Relaxed structures from a DFT study of O on C's site at the Si core of the basal 90° Shockley partial in SiC (P63mc)

They can include metastable forms and reference structures, such as a clean host or a free molecule. Learned potentials proposed many of the starting structures, and made any amorphous part.

The defect in the dipole's cell (C447OSi448, charge -1, net moment 1 μB), relaxed in r2SCAN:
896
Lattice="19.5304 -20.1947 -1.4829 17.7455 20.1947 1.5496 0 0 12.3107" pbc="T T T"
C 7.012 -2.978 -0.087
Si 5.334 -2.252 -0.103
C 19.098 -17.97 -0.025
Si 20.896 -17.346 -0.029
C 20.981 -15.451 -0.007
C 15.683 -15.426 -0.005
Si 17.456 -14.803 -0.003
Si 22.773 -14.827 -0.002
C 17.497 -12.908 0.016
C 22.813 -12.921 0.023
Si 15.733 -12.277 0.017
Si 21.04 -12.285 0.021
Si 26.388 -12.316 0.046
C 10.428 -10.416 0.023
C 15.736 -10.396 0.032
C 21.053 -10.39 0.038
Si 13.962 -9.781 0.033
Si 19.273 -9.758 0.039
Si 24.62 -9.748 0.048
C 8.649 -7.95 0.002
C 13.943 -7.9 0.049
Si 10.421 -7.357 0.035
C 31.817 -5.321 0.039
Si 6.936 -4.852 -0.035
Si 28.225 -4.633 0.048
C 33.737 -2.812 0.008
C 28.256 -2.721 0.024
Si 31.964 -2.151 0.002
C 26.4 -10.4 0.053
C 19.253 -7.861 0.055
C 24.619 -7.833 0.062
C 29.977 -7.835 0.057
Si 15.698 -7.258 0.056
Si 21.026 -7.226 0.061
Si 26.405 -7.185 0.068
C 10.414 -5.507 0.058
C 15.647 -5.374 0.078
C 20.974 -5.334 0.077
C 26.401 -5.27 0.091
Si 12.141 -4.819 0.079
Si 17.396 -4.725 0.08
Si 22.746 -4.683 0.085
C 12.085 -2.933 0.125
C 17.279 -2.833 0.099
C 22.63 -2.79 0.103
Si 15.484 -2.218 0.113
Si 20.803 -2.179 0.096
C 15.254 -0.333 0.139
C 20.581 -0.296 0.101
Si 18.775 0.327 0.107
Si 10.322 -2.407 0.152
Si 13.428 0.279 0.189
Si 26.417 -2.215 0.259
C 9.897 -0.574 0.448
O 26.706 -0.725 0.948
C 8.309 -0.558 1.098
C 4.438 -2.874 1.448
Si 7.891 -2.391 1.439
C 2.931 -0.317 1.417
C 29.558 -0.186 1.37
Si 4.758 0.293 1.367
C 4.936 2.184 1.431
Si 6.776 2.768 1.437
Si 18.236 -17.334 1.516
C 23.655 -15.471 1.532
C 18.324 -15.441 1.533
Si 14.83 -14.775 1.538
Si 20.106 -14.812 1.535
Si 7.768 -7.349 1.535
C 7.781 -5.493 1.518
Si 2.713 -2.212 1.454
Si 34.667 -2.184 1.541
Si 29.216 -2.06 1.538
C 34.875 -0.291 1.512
Si 36.677 0.333 1.514
Si 31.367 0.386 1.463
C 31.57 2.275 1.515
Si 33.345 2.878 1.525
Si 28.159 2.986 1.533
C 6.818 4.676 1.493
C 28.167 4.847 1.547
Si 29.939 5.438 1.549
Si 10.431 10.434 1.546
Si 15.776 10.409 1.55
C 15.801 12.31 1.533
C 21.1 12.287 1.532
Si 17.584 12.934 1.529
Si 22.872 12.889 1.532
Si 12.244 12.972 1.535
C 17.646 14.826 1.51
C 22.909 14.766 1.51
Si 14.1 15.486 1.512
Si 19.435 15.454 1.503
C 19.555 17.351 1.473
Si 17.81 17.997 1.479
C 14.856 -12.892 1.554
C 20.15 -12.912 1.556
C 25.487 -12.947 1.577
Si 13.088 -12.277 1.555
Si 18.381 -12.282 1.558
Si 23.711 -12.295 1.568
C 13.087 -10.408 1.567
C 18.389 -10.393 1.574
C 23.725 -10.391 1.583
Si 11.313 -9.808 1.564
Si 16.613 -9.764 1.575
Si 21.941 -9.755 1.582
Si 27.292 -9.751 1.596
C 11.303 -7.945 1.574
C 16.59 -7.874 1.592
C 21.927 -7.854 1.597
C 27.3 -7.828 1.606
Si 13.055 -7.299 1.589
Si 18.355 -7.24 1.597
Si 23.705 -7.217 1.603
Si 29.087 -7.185 1.602
C 13.021 -5.424 1.614
C 18.299 -5.353 1.615
C 23.663 -5.327 1.618
C 29.108 -5.265 1.6
Si 9.544 -4.917 1.598
Si 14.755 -4.752 1.621
Si 20.059 -4.708 1.618
Si 25.444 -4.683 1.645
Si 30.931 -4.664 1.58
C 19.939 -2.817 1.631
C 31.008 -2.762 1.559
Si 18.131 -2.199 1.637
Si 23.531 -2.146 1.622
C 17.921 -0.314 1.645
C 23.346 -0.253 1.586
Si 21.477 0.348 1.61
C 10.508 2.084 1.644
C 15.937 2.203 1.636
C 21.249 2.237 1.614
C 26.426 2.276 1.6
Si 12.303 2.769 1.64
Si 17.7 2.84 1.621
Si 22.976 2.902 1.615
C 12.235 4.671 1.598
C 17.612 4.729 1.596
C 22.914 4.782 1.597
Si 8.625 5.286 1.559
Si 14.019 5.331 1.595
Si 19.378 5.369 1.591
Si 24.663 5.433 1.587
C 8.635 7.217 1.554
C 13.991 7.239 1.573
C 19.337 7.263 1.572
C 24.641 7.305 1.573
C 29.949 7.313 1.563
Si 12.204 7.863 1.567
Si 17.557 7.882 1.57
Si 22.868 7.898 1.571
Si 28.177 7.918 1.564
C 12.208 9.774 1.551
C 17.55 9.773 1.553
C 22.856 9.771 1.557
Si 21.089 10.4 1.551
Si 26.398 10.38 1.562
C 9.559 -3.087 1.662
C 14.653 -2.859 1.65
C 25.358 -2.809 1.688
Si 12.869 -2.26 1.673
Si 16.109 0.31 1.666
C 12.577 -0.377 1.755
Si 10.705 0.185 1.887
Si 26.75 0.468 2.091
Si 7.491 0.207 2.746
C 5.619 -0.359 2.877
Si 20.896 -17.345 3.048
Si 6.936 -4.851 3.042
C 7.012 -2.978 2.991
Si 5.334 -2.252 2.974
C 32.219 -0.26 3.015
Si 2.07 0.322 2.965
Si 34.02 0.349 3.044
Si 28.865 0.559 2.966
C 7.683 2.105 2.966
C 2.238 2.214 2.987
Si 4.052 2.826 2.979
Si 5.928 5.332 3.034
C 20.29 14.81 3.046
Si 22.071 15.424 3.04
Si 16.778 15.467 3.046
C 16.896 17.364 3.023
C 19.099 -17.969 3.052
C 20.981 -15.45 3.071
C 15.688 -15.423 3.074
Si 17.459 -14.802 3.076
Si 22.773 -14.827 3.076
C 17.499 -12.907 3.094
C 22.813 -12.922 3.101
Si 15.735 -12.276 3.096
Si 21.04 -12.286 3.1
Si 26.388 -12.316 3.124
C 10.428 -10.416 3.099
C 15.736 -10.395 3.111
C 21.052 -10.392 3.117
C 26.399 -10.4 3.132
Si 13.962 -9.78 3.11
Si 19.272 -9.758 3.117
Si 24.619 -9.75 3.127
C 8.649 -7.95 3.079
C 13.943 -7.9 3.126
C 19.252 -7.861 3.134
C 24.617 -7.836 3.141
C 29.978 -7.836 3.14
Si 10.422 -7.357 3.112
Si 15.698 -7.258 3.134
Si 21.025 -7.227 3.138
C 10.414 -5.507 3.136
C 31.818 -5.322 3.119
Si 28.185 -4.582 3.131
C 33.739 -2.811 3.087
C 28.173 -2.612 3.111
Si 31.967 -2.147 3.082
C 34.198 2.24 3.062
C 29.021 2.413 3.068
Si 9.543 2.692 3.135
Si 25.568 2.936 3.15
Si 30.768 2.95 3.068
C 9.526 4.625 3.115
C 14.933 4.71 3.138
C 20.272 4.742 3.131
C 25.548 4.809 3.115
C 30.814 4.823 3.085
Si 11.319 5.295 3.128
Si 16.708 5.355 3.131
Si 22.026 5.391 3.13
Si 27.299 5.454 3.095
C 11.31 7.218 3.108
C 16.669 7.253 3.112
C 21.991 7.276 3.112
C 27.292 7.321 3.1
Si 9.53 7.863 3.094
Si 14.884 7.873 3.109
Si 20.217 7.888 3.109
Si 25.52 7.912 3.107
C 9.538 9.783 3.086
C 14.882 9.772 3.092
C 20.206 9.772 3.092
C 25.511 9.775 3.101
Si 13.105 10.415 3.088
Si 18.437 10.406 3.089
Si 23.739 10.388 3.093
C 13.128 12.326 3.076
C 18.458 12.302 3.07
C 23.74 12.262 3.076
Si 14.92 12.946 3.07
Si 20.234 12.921 3.067
C 14.978 14.841 3.054
Si 26.404 -7.187 3.15
C 15.647 -5.374 3.156
C 20.974 -5.334 3.154
C 26.389 -5.275 3.172
Si 12.141 -4.819 3.157
Si 17.396 -4.725 3.158
Si 22.746 -4.685 3.156
C 12.085 -2.934 3.203
C 17.28 -2.833 3.175
C 22.639 -2.784 3.163
Si 10.322 -2.408 3.229
Si 15.485 -2.218 3.189
Si 20.81 -2.179 3.165
Si 26.212 -2.095 3.233
C 15.255 -0.333 3.214
C 20.607 -0.296 3.155
Si 18.786 0.326 3.169
Si 24.048 0.368 3.216
C 13.244 2.17 3.19
C 18.604 2.218 3.16
C 23.855 2.262 3.153
Si 15.018 2.818 3.17
Si 20.357 2.853 3.152
Si 13.428 0.278 3.265
C 25.783 -0.256 3.427
C 9.897 -0.574 3.525
C 8.309 -0.558 4.176
Si 4.757 0.293 4.445
C 4.438 -2.874 4.525
Si 7.891 -2.391 4.516
Si 2.713 -2.212 4.531
C 2.93 -0.316 4.495
C 29.642 -0.193 4.505
C 4.936 2.184 4.509
Si 6.775 2.767 4.515
C 18.005 19.893 4.533
Si 18.24 -17.333 4.596
C 23.655 -15.471 4.611
C 18.327 -15.44 4.612
Si 14.829 -14.778 4.616
Si 20.107 -14.812 4.614
C 14.856 -12.893 4.631
C 20.15 -12.912 4.635
Si 13.089 -12.274 4.633
Si 18.381 -12.282 4.636
Si 23.711 -12.295 4.646
C 13.088 -10.405 4.645
Si 11.313 -9.808 4.641
Si 7.768 -7.349 4.612
C 7.781 -5.493 4.596
C 31.004 -2.763 4.632
Si 34.67 -2.184 4.618
Si 29.209 -2.043 4.62
C 34.876 -0.29 4.586
Si 36.678 0.334 4.59
Si 31.414 0.384 4.567
C 31.589 2.276 4.601
Si 33.356 2.88 4.607
Si 28.164 3.01 4.623
C 6.818 4.676 4.571
C 28.174 4.867 4.628
Si 8.625 5.286 4.637
Si 29.944 5.446 4.628
C 8.635 7.217 4.632
C 19.336 7.262 4.649
C 24.642 7.297 4.644
C 29.952 7.319 4.642
Si 12.204 7.862 4.645
Si 17.557 7.882 4.647
Si 22.869 7.896 4.646
Si 28.177 7.917 4.641
C 12.208 9.774 4.629
C 17.55 9.773 4.63
C 22.857 9.77 4.634
Si 10.431 10.433 4.626
Si 15.776 10.408 4.627
Si 21.089 10.399 4.628
Si 26.398 10.381 4.639
C 15.801 12.31 4.611
C 21.1 12.286 4.61
Si 17.584 12.934 4.606
Si 22.872 12.889 4.61
Si 12.244 12.972 4.614
C 17.646 14.826 4.587
C 22.909 14.766 4.587
Si 14.101 15.487 4.592
Si 19.435 15.454 4.58
C 19.555 17.351 4.55
Si 17.81 17.997 4.556
C 25.487 -12.946 4.655
C 18.389 -10.392 4.653
C 23.725 -10.39 4.662
Si 16.613 -9.764 4.654
Si 21.942 -9.754 4.66
Si 27.292 -9.75 4.675
C 11.303 -7.944 4.651
C 16.59 -7.873 4.671
C 21.928 -7.851 4.675
C 27.299 -7.825 4.686
Si 13.055 -7.298 4.667
Si 18.354 -7.24 4.675
Si 23.707 -7.208 4.68
Si 29.082 -7.172 4.676
C 13.021 -5.424 4.692
C 18.299 -5.352 4.693
C 23.664 -5.312 4.696
C 29.097 -5.241 4.67
Si 9.544 -4.917 4.676
Si 14.755 -4.752 4.699
Si 20.06 -4.708 4.695
Si 25.446 -4.652 4.718
Si 30.927 -4.66 4.656
C 9.559 -3.087 4.74
C 14.654 -2.859 4.728
C 19.943 -2.814 4.705
Si 18.134 -2.198 4.711
Si 23.488 -2.15 4.723
C 17.927 -0.313 4.714
C 23.188 -0.277 4.736
Si 16.111 0.31 4.739
Si 21.411 0.34 4.717
C 10.508 2.084 4.721
C 15.936 2.203 4.712
C 21.241 2.234 4.694
C 26.427 2.378 4.697
Si 12.303 2.769 4.717
Si 17.699 2.838 4.697
Si 22.982 2.878 4.69
C 12.235 4.671 4.676
C 17.611 4.728 4.673
C 22.915 4.765 4.666
Si 14.019 5.331 4.672
Si 19.376 5.368 4.666
Si 24.665 5.421 4.656
C 13.991 7.238 4.651
C 25.344 -2.765 4.762
Si 12.87 -2.26 4.751
C 12.577 -0.378 4.832
Si 10.706 0.185 4.964
Si 26.622 0.516 4.955
Si 7.491 0.207 5.824
C 5.619 -0.359 5.955
Si 2.069 0.322 6.043
Si 28.791 0.536 6.019
C 7.684 2.105 6.044
C 19.101 -17.969 6.132
Si 20.897 -17.345 6.127
C 20.981 -15.45 6.149
Si 6.936 -4.851 6.12
C 7.012 -2.978 6.069
Si 5.333 -2.252 6.052
C 32.254 -0.265 6.106
Si 34.037 0.348 6.128
C 2.238 2.214 6.065
C 34.206 2.24 6.144
C 29.008 2.398 6.142
Si 4.052 2.826 6.057
Si 30.759 2.938 6.143
Si 5.928 5.332 6.112
C 18.458 12.302 6.148
Si 14.921 12.945 6.147
Si 20.234 12.921 6.144
C 14.979 14.84 6.131
C 20.29 14.81 6.123
Si 22.071 15.424 6.118
Si 16.779 15.467 6.124
C 16.898 17.364 6.101
C 15.687 -15.424 6.151
Si 17.458 -14.802 6.154
Si 22.773 -14.826 6.154
C 17.498 -12.907 6.172
C 22.813 -12.921 6.179
Si 15.734 -12.277 6.173
Si 21.04 -12.285 6.178
Si 26.388 -12.314 6.202
C 10.428 -10.414 6.177
C 15.736 -10.395 6.189
C 21.052 -10.39 6.195
C 26.399 -10.398 6.21
Si 13.963 -9.779 6.188
Si 19.272 -9.758 6.196
Si 24.619 -9.745 6.205
C 8.648 -7.95 6.157
C 13.943 -7.899 6.204
C 19.252 -7.861 6.212
C 24.617 -7.829 6.218
C 29.975 -7.829 6.214
Si 10.421 -7.357 6.19
Si 15.698 -7.257 6.212
Si 21.024 -7.227 6.216
Si 26.402 -7.175 6.227
C 10.414 -5.507 6.213
C 15.648 -5.373 6.234
C 20.97 -5.336 6.233
C 26.387 -5.259 6.246
C 31.817 -5.322 6.194
Si 12.141 -4.819 6.235
Si 17.397 -4.724 6.236
Si 22.741 -4.687 6.24
Si 28.182 -4.567 6.208
C 33.742 -2.814 6.163
C 28.172 -2.596 6.188
Si 31.971 -2.149 6.158
C 18.597 2.218 6.238
C 23.854 2.264 6.232
Si 9.543 2.692 6.213
Si 15.018 2.818 6.248
Si 20.35 2.856 6.228
Si 25.563 2.967 6.227
C 9.526 4.625 6.193
C 14.933 4.71 6.216
C 20.269 4.743 6.208
C 25.539 4.835 6.199
C 30.811 4.817 6.163
Si 11.319 5.295 6.206
Si 16.707 5.355 6.208
Si 22.027 5.387 6.201
Si 27.296 5.464 6.172
C 11.31 7.218 6.185
C 16.669 7.253 6.189
C 21.992 7.274 6.186
C 27.291 7.328 6.179
Si 9.53 7.863 6.172
Si 14.884 7.873 6.186
Si 20.218 7.887 6.185
Si 25.518 7.912 6.182
C 9.537 9.783 6.164
C 14.882 9.772 6.169
C 20.206 9.772 6.17
C 25.51 9.775 6.177
Si 13.106 10.415 6.166
Si 18.438 10.406 6.166
Si 23.738 10.389 6.17
C 13.129 12.325 6.153
C 23.74 12.263 6.153
C 12.085 -2.933 6.281
C 17.283 -2.831 6.252
C 22.619 -2.797 6.259
Si 10.322 -2.407 6.307
Si 15.486 -2.217 6.267
Si 20.796 -2.18 6.251
Si 26.211 -2.061 6.294
C 15.257 -0.332 6.289
C 20.558 -0.299 6.253
Si 13.429 0.279 6.342
Si 18.764 0.325 6.256
Si 24.02 0.367 6.29
C 13.243 2.17 6.267
C 25.778 -0.226 6.422
C 9.898 -0.574 6.603
C 8.31 -0.558 7.253
Si 4.757 0.293 7.523
C 4.438 -2.874 7.603
Si 7.891 -2.391 7.594
Si 2.713 -2.212 7.609
C 2.93 -0.317 7.573
C 29.659 -0.198 7.554
Si 31.416 0.381 7.635
C 4.936 2.184 7.587
Si 6.775 2.767 7.593
C 6.818 4.676 7.649
C 19.556 17.351 7.628
Si 17.81 17.997 7.633
C 18.003 19.893 7.611
Si 18.238 -17.334 7.674
C 23.655 -15.471 7.688
C 18.325 -15.441 7.69
Si 14.826 -14.78 7.692
Si 20.106 -14.812 7.692
C 14.855 -12.894 7.709
C 20.149 -12.912 7.713
C 25.487 -12.946 7.733
Si 13.088 -12.274 7.71
Si 18.38 -12.282 7.714
Si 23.711 -12.293 7.723
C 13.087 -10.405 7.723
C 18.389 -10.392 7.731
C 23.725 -10.388 7.739
Si 11.313 -9.807 7.719
Si 16.613 -9.764 7.732
Si 21.943 -9.751 7.738
C 11.303 -7.944 7.729
C 16.59 -7.873 7.749
Si 7.768 -7.349 7.69
Si 13.055 -7.298 7.745
C 7.781 -5.493 7.673
C 29.097 -5.238 7.744
Si 30.929 -4.66 7.73
C 31.008 -2.765 7.706
Si 34.671 -2.185 7.696
Si 29.218 -2.039 7.692
C 34.88 -0.291 7.673
Si 36.679 0.334 7.672
C 31.587 2.274 7.676
Si 33.354 2.88 7.684
Si 28.155 3.016 7.687
C 22.911 4.772 7.742
C 28.173 4.873 7.704
Si 8.625 5.286 7.714
Si 14.02 5.331 7.75
Si 19.375 5.37 7.744
Si 24.656 5.441 7.732
Si 29.942 5.448 7.703
C 8.635 7.217 7.71
C 13.991 7.239 7.728
C 19.336 7.263 7.726
C 24.637 7.311 7.722
C 29.952 7.321 7.718
Si 12.203 7.863 7.722
Si 17.557 7.882 7.725
Si 22.866 7.902 7.722
Si 28.177 7.921 7.719
C 12.207 9.776 7.707
C 17.55 9.773 7.708
C 22.855 9.774 7.71
Si 10.43 10.437 7.702
Si 15.776 10.408 7.705
Si 21.088 10.401 7.705
Si 26.397 10.38 7.716
C 15.802 12.31 7.688
C 21.099 12.288 7.687
Si 17.585 12.934 7.684
Si 22.872 12.89 7.687
Si 12.244 12.974 7.69
C 17.646 14.826 7.665
C 22.909 14.766 7.665
Si 14.101 15.485 7.668
Si 19.435 15.454 7.658
Si 27.291 -9.745 7.753
C 21.93 -7.847 7.753
C 27.298 -7.817 7.763
Si 18.355 -7.239 7.753
Si 23.71 -7.203 7.759
Si 29.083 -7.17 7.751
C 13.021 -5.423 7.77
C 18.299 -5.352 7.772
C 23.669 -5.305 7.777
Si 9.544 -4.917 7.753
Si 14.755 -4.751 7.777
Si 20.06 -4.708 7.776
Si 25.449 -4.634 7.793
C 9.559 -3.087 7.817
C 14.655 -2.858 7.805
C 19.94 -2.816 7.792
C 25.35 -2.741 7.84
Si 12.871 -2.26 7.828
Si 18.13 -2.197 7.794
Si 23.487 -2.144 7.802
C 17.911 -0.313 7.8
C 23.174 -0.275 7.808
Si 16.104 0.31 7.82
Si 21.395 0.343 7.794
C 10.509 2.084 7.799
C 15.933 2.203 7.791
C 21.234 2.237 7.77
C 26.417 2.403 7.766
Si 12.303 2.769 7.795
Si 17.696 2.84 7.775
Si 22.975 2.885 7.762
C 12.235 4.671 7.753
C 17.61 4.729 7.751
C 12.579 -0.377 7.909
Si 10.706 0.185 8.041
Si 26.641 0.543 7.951
Si 7.491 0.207 8.901
C 5.619 -0.359 9.032
Si 28.799 0.533 9.029
C 7.012 -2.978 9.146
Si 5.334 -2.252 9.13
Si 2.07 0.322 9.122
C 7.684 2.105 9.122
C 2.239 2.214 9.143
Si 4.052 2.826 9.135
C 19.1 -17.97 9.21
Si 20.896 -17.345 9.205
C 20.981 -15.451 9.227
C 15.682 -15.427 9.229
Si 17.455 -14.804 9.232
Si 22.773 -14.826 9.231
C 17.496 -12.908 9.249
C 8.649 -7.95 9.235
Si 6.936 -4.852 9.198
C 33.741 -2.813 9.24
Si 31.971 -2.15 9.233
C 32.234 -0.265 9.192
Si 34.027 0.347 9.212
C 34.201 2.238 9.222
C 28.998 2.394 9.209
Si 30.752 2.937 9.215
C 30.808 4.816 9.238
Si 5.928 5.332 9.19
Si 27.293 5.47 9.246
Si 9.529 7.864 9.249
C 9.536 9.785 9.239
C 14.883 9.772 9.247
C 20.205 9.773 9.247
Si 13.106 10.415 9.243
Si 18.437 10.407 9.244
Si 23.737 10.389 9.248
C 13.13 12.325 9.229
C 18.458 12.302 9.226
C 23.739 12.263 9.231
Si 14.921 12.945 9.225
Si 20.234 12.921 9.222
C 14.98 14.839 9.208
C 20.29 14.81 9.201
Si 22.071 15.424 9.196
Si 16.78 15.467 9.201
C 16.898 17.364 9.178
C 22.813 -12.921 9.256
Si 15.732 -12.278 9.251
Si 21.04 -12.284 9.255
Si 26.387 -12.315 9.279
C 10.428 -10.414 9.255
C 15.735 -10.397 9.267
C 21.053 -10.388 9.273
C 26.399 -10.398 9.286
Si 13.962 -9.78 9.266
Si 19.273 -9.757 9.273
Si 24.62 -9.744 9.282
C 13.942 -7.9 9.282
C 19.254 -7.86 9.29
C 24.619 -7.826 9.296
C 29.979 -7.837 9.285
Si 10.421 -7.357 9.268
Si 15.698 -7.258 9.29
Si 21.028 -7.223 9.294
Si 26.402 -7.169 9.306
C 10.414 -5.507 9.291
C 15.647 -5.373 9.312
C 20.977 -5.331 9.312
C 31.82 -5.323 9.269
C 26.387 -5.242 9.327
Si 12.141 -4.819 9.312
Si 17.396 -4.724 9.314
Si 22.749 -4.678 9.322
Si 28.186 -4.572 9.282
C 17.28 -2.832 9.333
C 22.638 -2.786 9.349
C 28.176 -2.601 9.259
Si 15.485 -2.217 9.346
Si 20.801 -2.176 9.334
C 20.553 -0.296 9.333
Si 18.76 0.326 9.336
Si 24.01 0.378 9.335
C 13.243 2.171 9.346
C 18.595 2.22 9.316
C 23.844 2.277 9.303
Si 9.543 2.692 9.291
Si 15.018 2.819 9.327
Si 20.347 2.859 9.305
Si 25.548 2.993 9.284
C 9.526 4.625 9.271
C 14.933 4.711 9.294
C 20.269 4.747 9.285
C 25.532 4.854 9.27
Si 11.319 5.296 9.283
Si 16.708 5.355 9.287
Si 22.024 5.398 9.275
C 11.309 7.218 9.263
C 16.67 7.254 9.267
C 21.991 7.281 9.263
C 27.291 7.332 9.256
Si 14.884 7.873 9.264
Si 20.217 7.89 9.262
Si 25.517 7.914 9.262
C 25.509 9.777 9.256
C 12.086 -2.933 9.358
Si 10.322 -2.407 9.385
Si 26.231 -2.034 9.374
C 15.254 -0.332 9.371
C 25.789 -0.198 9.45
Si 13.428 0.279 9.421
C 9.898 -0.574 9.681
C 8.309 -0.558 10.331
C 29.571 -0.2 10.626
Si 4.758 0.293 10.6
C 4.438 -2.874 10.681
Si 7.891 -2.391 10.672
Si 2.713 -2.212 10.687
C 2.931 -0.317 10.651
Si 36.679 0.333 10.75
Si 31.374 0.381 10.712
C 4.936 2.184 10.664
Si 6.776 2.768 10.67
C 6.818 4.676 10.726
C 17.646 14.826 10.743
C 22.909 14.766 10.743
Si 14.102 15.485 10.744
Si 19.435 15.454 10.736
C 19.556 17.351 10.706
Si 17.811 17.997 10.712
C 18.006 19.893 10.691
Si 18.236 -17.335 10.75
C 23.655 -15.471 10.766
C 18.324 -15.442 10.767
Si 14.822 -14.784 10.77
Si 20.105 -14.812 10.769
C 14.852 -12.897 10.787
C 20.149 -12.913 10.789
C 25.487 -12.946 10.81
Si 13.086 -12.277 10.788
Si 18.38 -12.283 10.791
Si 23.711 -12.294 10.8
C 13.087 -10.407 10.802
C 18.389 -10.393 10.808
C 23.726 -10.389 10.816
Si 11.312 -9.808 10.798
Si 16.613 -9.764 10.809
Si 21.945 -9.749 10.815
Si 27.292 -9.75 10.828
C 11.303 -7.945 10.807
C 16.59 -7.873 10.826
C 21.935 -7.842 10.831
C 27.3 -7.825 10.836
Si 7.768 -7.35 10.768
Si 13.055 -7.298 10.822
Si 18.355 -7.239 10.831
Si 23.717 -7.197 10.838
Si 29.088 -7.185 10.822
C 7.781 -5.493 10.751
C 13.021 -5.424 10.847
C 18.299 -5.352 10.849
C 29.109 -5.268 10.809
Si 9.544 -4.917 10.831
Si 30.932 -4.667 10.805
C 31.008 -2.766 10.779
Si 34.669 -2.185 10.774
Si 29.216 -2.069 10.762
C 34.879 -0.292 10.75
C 21.234 2.243 10.844
C 31.571 2.27 10.751
C 26.396 2.449 10.819
Si 22.964 2.915 10.828
Si 33.345 2.876 10.761
Si 28.144 3.019 10.751
C 12.235 4.671 10.831
C 17.612 4.729 10.83
C 22.909 4.79 10.815
C 28.171 4.873 10.777
Si 8.625 5.286 10.792
Si 14.02 5.331 10.828
Si 19.377 5.37 10.823
Si 24.662 5.435 10.817
Si 29.94 5.447 10.778
C 8.635 7.217 10.787
C 13.991 7.239 10.806
C 19.337 7.264 10.805
C 24.641 7.307 10.807
C 29.952 7.32 10.795
Si 12.204 7.863 10.8
Si 17.558 7.882 10.803
Si 22.867 7.899 10.802
Si 28.177 7.92 10.797
C 12.208 9.774 10.784
C 17.55 9.773 10.786
C 22.855 9.772 10.789
Si 10.432 10.434 10.776
Si 15.776 10.408 10.783
Si 21.088 10.401 10.784
Si 26.397 10.381 10.795
C 15.801 12.31 10.766
C 21.1 12.287 10.765
Si 17.584 12.934 10.762
Si 22.872 12.889 10.765
Si 12.245 12.971 10.766
C 23.684 -5.289 10.857
Si 14.755 -4.751 10.855
Si 20.06 -4.707 10.853
Si 25.469 -4.614 10.886
C 9.559 -3.087 10.895
C 14.653 -2.858 10.883
C 19.938 -2.815 10.869
Si 12.87 -2.26 10.906
Si 18.13 -2.197 10.872
Si 23.505 -2.117 10.896
C 17.918 -0.312 10.883
C 23.174 -0.254 10.867
Si 16.107 0.31 10.901
Si 21.402 0.35 10.866
C 10.508 2.085 10.877
C 15.935 2.203 10.87
Si 12.303 2.769 10.873
Si 17.698 2.84 10.855
C 25.412 -2.664 10.971
C 12.577 -0.377 10.988
Si 10.706 0.185 11.119
Si 26.368 0.605 11.09
Si 7.491 0.207 11.979
C 5.62 -0.359 12.11
Si 28.709 0.535 12.087
Si 2.07 0.322 12.199
C 7.684 2.105 12.199
C 2.238 2.213 12.221
Si 4.052 2.826 12.212
C 32.221 -0.264 12.256
Si 34.02 0.347 12.282
Si 24.12 0.507 12.288
C 34.197 2.238 12.297
C 28.975 2.38 12.276
Si 30.74 2.929 12.29
C 9.526 4.625 12.348
C 30.8 4.808 12.314
Si 5.928 5.332 12.267
Si 27.299 5.463 12.327
C 11.31 7.218 12.34
C 16.67 7.254 12.345
C 21.992 7.278 12.345
C 27.294 7.327 12.335
Si 9.53 7.864 12.327
Si 14.884 7.873 12.342
Si 20.218 7.889 12.342
Si 25.52 7.913 12.342
C 9.538 9.784 12.317
C 14.882 9.772 12.325
C 20.206 9.773 12.326
C 25.511 9.776 12.335
Si 13.105 10.415 12.321
Si 18.437 10.407 12.322
Si 23.738 10.388 12.326
C 13.129 12.325 12.308
C 18.458 12.302 12.304
C 23.74 12.262 12.309
Si 14.921 12.945 12.303
Si 20.234 12.921 12.3
C 14.978 14.84 12.286
C 20.29 14.81 12.279
Si 22.071 15.424 12.273
Si 16.779 15.467 12.279
C 16.897 17.364 12.257
C 13.243 2.171 12.424
C 18.602 2.22 12.396
C 23.822 2.353 12.373
Si 9.543 2.692 12.368
Si 15.018 2.819 12.405
Si 20.355 2.858 12.384
Si 25.559 2.972 12.38
C 14.934 4.711 12.372
C 20.272 4.745 12.365
C 25.547 4.838 12.368
Si 11.319 5.296 12.361
Si 16.708 5.355 12.365
Si 22.027 5.393 12.36
C 18.006 19.892 13.768
